According to PBE0-D3(BJ)//ωB97X-D3(BJ), gaseous CoH(cod) (name: (1,5-cyclooctadiene)hydridocobalt) (remark: the singlet is spin-contaminated, so the true gap may differ much; a ground state's spin is unsure) has an E(singlet) − E(triplet) of 0.51 eV.

According to r2SCAN ΔSCF, the metal atom (of those within 4 Å) whose 1s level changes most at an O vacancy (charge +2) in In-Ga-Zn oxide (amorphous, 5:1:6 metal atomic ratio) (remark: not checked against measurements; a learned potential made the glass; some sites aren't minima in HSE06; some sites include a lasting rearrangement of the glass) has a dispersion (1 s.d.) of indium 3d core-level shifts among the 14 such sites occupied by indium of 0.22 eV.